Computed values

Task: estimate the HSE06 result for the (100) facet of Ag2SrTe2 [I4/mmm, tetragonal] (d_slab = 8.4 Å).
Answer: calculated VBM–CBM gap 1.1 eV

Task: estimate the GFN1-xTB (tight binding) result for W3VS4Se4 [Cm] (remark: doubtful: it relaxed to a cell whose proportions differ from the given one's by over 8%).
Answer: electronic density of states near the Fermi level (within about 0.4 eV) 0.408 states/eV per atom

Q: What does rVV10 give for ZrSnS2Se2 [C2/m]?
A: The compression modulus is 35 GPa.

Task: estimate the r²SCAN+SOC result for a neutral Si antisite on the Mo site (next to 9 Ge and 1 Si) in Mo3WGe5Si3 [P4mm, tetragonal] (supercell of 48 atoms).
Answer: electronic density of states near the Fermi level (within about 0.4 eV) 0.225 states/eV per atom

Q: What does HSE06 give for Ti8Ge4AlSnPb2 [C2/m, monoclinic]?
A: The calculated VBM–CBM gap is 0.0 eV.

Q: What does PBEsol give for the (11-20) facet of Mo4W3Nb2 [P-3m1, trigonal] (d_slab = 8.9 Å)?
A: The electronic density of states near the Fermi level (within about 0.2 eV) is 0.723 states/eV per atom.

Task: estimate the PET-MAD-S 1.6 (machine-learned potential) result for In substituting for Mg in MgRh2Al [P4/mmm] (1 in 8).
Answer: substitution energy 0.0 eV

Q: What does PBEsol give for a vanadium atom occupying a Ta lattice site (site 3 of 3) in TaTiC2 [P4mm, tetragonal] (site fraction 1/12)?
A: The electronic density of states near the Fermi level (within about 0.4 eV) is 0.296 states/eV per atom.

Q: What does PBEsol give for the (010) facet of HgCd4SeTe4 [Cm, monoclinic] (d_slab = 9.1 Å)?
A: The conduction band minimum below the vacuum level is 4.0 eV.

Q: What does HSE06 give for CuSc6Te2 [P-62m, hexagonal]?
A: The compression modulus is 76 GPa.

Task: estimate the HSE06 result for the (110) facet of PtRhMnMg [F-43m, cubic] (d_slab = 6.5 Å).
Answer: calculated VBM–CBM gap 0.0 eV

Q: What does HSEsol give for Hf substituting for V in V2PtSi2 [P4/mbm] (1 in 12)?
A: The electronic density of states near the Fermi level (within about 0.4 eV) is 0.431 states/eV per atom.

Task: estimate the PBEsol result for a (11-20) slab of VWZr2C4 (t ≈ 8 Å, outermost Zr atoms replaced with Nb).
Answer: calculated VBM–CBM gap 0.0 eV

Task: estimate the r²SCAN result for a neutral vacancy on the Fe sublattice in Fe4ScSi2 [P4_2/mnm, tetragonal] (supercell of 28 atoms) (remark: doubtful: it relaxed to a cell whose proportions differ from the given one's by over 8%).
Answer: electronic density of states near the Fermi level (within about 0.4 eV) 0.588 states/eV per atom, spin polarisation near the Fermi level -20.62 %, net spin magnetic moment per cell 33.38 μ_B and highest spin moment of any atom 2.665 μ_B

Q: What does r²SCAN give for a Sr atom occupying a Rb lattice site in elpasolite CrNaRb2F6 (site fraction 1/6)?
A: The unit cell dimension a is 8.386 Å, the average bond length at the dopant site (12 nearest neighbors) is 2.843 Å and the per-atom volume change ΔV/V0 is -0.243 %.

Q: What does rev-vdW-DF2 give for a sheet of HfZrSSe3 [Cm] (1 layer)?
A: The ionization potential (IP) is 5.9 eV.

Q: What does HSE06+D3(BJ) give for a 2D slab of NbTe3 [Cmcm, orthorhombic] (thickness of 2 layers)?
A: The calculated VBM–CBM gap is 0.0 eV.

Q: What does PBEsol give for VCoBa2O6 [Fm-3m, cubic] (remark: doubtful: the run may have ended in a false, metastable or unconverged electronic or spin state)?
A: The electronic density of states near the Fermi level (within about 0.4 eV) is 0.457 states/eV per atom, the spin polarisation near the Fermi level is -38.44 %, the Hill shear modulus is 62.36 GPa, the VRH-averaged elastic modulus E is 150.9 GPa, the elastic stiffness c11 is 119.6 GPa and the elastic stiffness c12 is 70.43 GPa.

Task: estimate the r²SCAN result for Sn3Zn3Cu6S8Se4 [Cm, monoclinic].
Answer: unit cell dimension a 7.799 Å, lattice parameter b 7.742 Å, unit cell dimension c 17.02 Å and β (conventional cell) 103.2 °

Task: estimate the OFR2 result for ScYC3N6 [Cm, monoclinic].
Answer: directionally averaged hole effective mass (harmonic mean) 1.306 mₑ and enthalpy of mixing ΔH_mix from the C2/m end members Y2C3N6 and Sc2C3N6 10.02 meV atom⁻¹

Q: What does r²SCAN+rVV10 give for a neutral Ni antisite on the Ru site in GaNiRuMg [F-43m, cubic] (supercell of 32 atoms)?
A: The electronic density of states near the Fermi level (within about 0.4 eV) is 0.376 states/eV per atom.

Task: estimate the MACE-MPA-0 (machine-learned potential) result for a N atom occupying a S lattice site (site 2 of 5) in Zn7CdS5Se3 [P3m1, trigonal] (site fraction 1/15).
Answer: substitution energy 2.9 eV

Q: What does HSE06 give for the (010) facet of SnPbS2 [Pmmn, orthorhombic] (d_slab = 11.7 Å)?
A: The calculated VBM–CBM gap is 1.5 eV.
In the lab, bulk SnPbS2 (Pnma) shows an optical gap of 1.05 eV.

Q: What does MACE-MPA-0 (machine-learned potential) give for Co3Ag2Cu3 [P3m1]?
A: The heat of formation is 0.2 eV/atom.

Task: estimate the N12 result for the (110) facet of Zn2IrY8 [C2/m, monoclinic] (d_slab = 4.8 Å).
Answer: electron work function 2.7 eV

Q: What does SevenNet-0 (machine-learned potential) give for CuK2Cs3Sb2 [C2/m, monoclinic]?
A: The atomic volume is 40 Å³ per atom.

Q: What does r²SCAN give for the (001) facet of layered perovskite NiK2F4 (d_slab = 13.0 Å) (remark: not the ground state)?
A: The highest spin moment of any atom is 1.724 μ_B.

Task: estimate the HSE06+D3(BJ) result for V4SeS7 [P3m1, trigonal].
Answer: highest spin moment of any atom 1.222 μ_B

Task: estimate the PBEsol result for a neutral Bi self-interstitial in BiInSe2 [R3m, rhombohedral] (28-atom cell, μi = μi(pure element)).
Answer: defect formation enthalpy ΔHf 1.2 eV

Q: What does HSE06 give for the (101) facet of GaMnSi [I4/mmm, tetragonal] (d_slab = 8.7 Å)?
A: The calculated VBM–CBM gap is 0.0 eV.

Q: What does HSE06 give for neutral interstitial N in Nb3TiC3 [R3m, rhombohedral] (28-atom cell, μi = μi(pure element)) (remark: doubtful: it includes the strain energy of another functional's geometry)?
A: The defect formation enthalpy ΔHf is -3.0 eV.

Task: estimate the vdW-DF2 result for the (100) facet of CaPSe3 [P2_1/c, monoclinic] (d_slab = 11.3 Å).
Answer: conduction band minimum below the vacuum level 3.8 eV